DFT results

Ti_Al in Al4TiO8 [C2/m] (Wyckoff position 4i (0.24, 0, 0.63), at the chemical potential limit that most favours the defect) was studied in r2SCAN with HSE06 band edges (remark: further charges may be stable; Its formation energy is below zero at every Fermi level, so either the crystal takes up this defect in bulk, or a competing phase that would limit it isn't listed), where its defect formation energy ΔHD,q (q = 0, EF = EV) equals -0.39 eV.

Within HSE06 hybrid DFT, As_i in chalcopyrite BeSnAs2 is found to have a (0/+1) defect level above the top of the valence band of 0.27 eV, a (0/+1) defect level below the bottom of the conduction band of 1.07 eV, a (-1/0) defect level above the top of the valence band of 0.71 eV and a (-1/0) defect level below the bottom of the conduction band of 0.63 eV.

KYTe2 [R-3m] was studied in r2SCAN + SOC, where its conductivity-to-relaxation-time ratio (undoped, a direction, 600 K) equals 2e-05 ×10¹⁸ per Ω m s and its intrinsic electrical conductivity in the c direction divided by the relaxation time at 600 K equals 5.7e-06 ×10¹⁸ per Ω m s.

Y4PtIn3 [P4/mmm] was studied in r2SCAN meta-GGA, where its electric field gradient (EFG) Vzz at platinum nuclei equals 3.98 ×10²¹ V/m² and its asymmetry parameter η of the Pt EFG tensor equals 0.00.